With DFT-r2SCAN, we obtain for FeB-type hafnium monosilicide (Pnma, No. 62) (remark: not checked against measurements) an areal ballistic conductance for transport normal to the (001) plane of 0.221 ×10¹⁵ S/m², an areal ballistic conductance for transport normal to the (100) plane of 0.234 ×10¹⁵ S/m², an areal ballistic conductance for transport normal to the (010) plane of 0.251 ×10¹⁵ S/m², an areal ballistic conductance for transport normal to the (110) plane of 0.244 ×10¹⁵ S/m², an areal ballistic conductance for transport normal to the (101) plane of 0.230 ×10¹⁵ S/m² and an areal ballistic conductance for transport normal to the (011) plane of 0.246 ×10¹⁵ S/m².

Calculations on the aqueous cleavage of the In-N bond of In(OH)F(H2O)-NHIn(OH)2(H2O) (a cluster model of InN) by acid hydrolysis with H3O⁺ (3 further explicit waters, etchant at 1 mol/L, hydrolysis) with ωB97M-V/C-PCM//B3LYP-D4 (remark: this method missed its lab check; the change with temperature is unreliable; the metal has fewer neighbors than in many solids, so may react far more easily than its film; the metal may hold too few waters; ωB97M-V's barriers on metals are below measured ones; forms with a further bridge, which can be much lower, were left out) yield a log10 k (Eyring, per bond, k in s⁻¹, 80 °C, 1 M etchant) of 0.8 and a log10 k (Eyring, per bond, k in s⁻¹, 160 °C, 1 M etchant) of 3.0.

With HISS, we obtain for Ga-vacancy defect near the interface of a pseudomorphically strained Al$_{0.5}$Ga$_{0.5}$N epilayer on GaN(0001) (Al$_{0.5}$Ga$_{0.5}$N side of interface 2, which is the N-polar (000$\bar{1}$) face of GaN, 6.0 Å in, 4 N nearest neighbours) (remark: one site in one model; a metastable level in HSE06; the defect moves or rebonds away from this site; the same calculation in HSE06 missed its lab check) a thermodynamic charge transition level ε(+3/+2) referenced to the GaN valence band maximum of 1.15 eV.

With rev-vdW-DF2//r2SCAN+rVV10, we obtain for the removal of one surface atom as CO2(g) on O-covered diamond(100) at 4.0 O atoms/nm², starting from the clean (2×1) symmetric-dimer surface (A = 1.01 nm² per surface cell) (remark: not checked against measurements; a rebuilt layer, which a real surface needn't reach; an upper bound; its electronic state is in doubt; r2SCAN+rVV10's magnetism here may be an artefact) an energy cost of removal at the easiest site found, with any ligands abstracted from the surface of 1.44 eV.

Calculations on the reaction Al(hfac)(CH3)2* → Al(CH3)2* + hfac* on Rh(111) (hfac: hexafluoroacetylacetonate) with harmonic transition-state theory on RPBE//rev-vdW-DF2 (remark: a bond is so stretched that an adsorbate may be little more than its pieces; DFT didn't follow the whole path; the reactant is unbound in this method, so this means little) yield a log10(k$_f$/s⁻¹) at 200 °C of 4.6, a log10(k$_f$/s⁻¹) at 300 °C of 6.3 and a log10(k$_f$/s⁻¹) at 400 °C of 7.4.

With r2SCAN+rVV10 on rescaled rev-vdW-DF2 geometries, we obtain for a single Hf_Ru defect on a site 0.8 Å under the stepped (10$\bar{1}$5) surface of Ru (remark: the same calculation in rev-vdW-DF2 missed its lab check on pure metals) a ΔE$_{sub}$ (Hf from Hf(s), Ru to Ru(s)) of -1.92 eV and an impurity segregation energy, E(this site) − E(same site type 3.9 Å deep) of -0.92 eV.

Calculations on the reaction Si-O + H2O → Si-OH + H-O of one molecule with one Si-O bond in Al$_2$SiO$_5$ (amorphous) (one bond chosen as representative, 1.6 Å long, coordination 4 O at the attacked Si and 2 Si at the leaving O, angle at that O 137°) with r2SCAN+rVV10 (remark: a learned potential made the glass; other bonds change too; the attacked bond doesn't fully break) yield a ZPE correction to the reaction energy (from the gas-phase molecule and pristine glass) of 0.14 eV.

Calculations on the elementary step CH$_2$CCH$_2$* + * → CH$_2$CCH* + H* on Ir(211) with optB88-vdW//rev-vdW-DF2 (remark: not checked against measurements) yield a ΔE of reaction with adsorbates at infinite separation of -0.32 eV.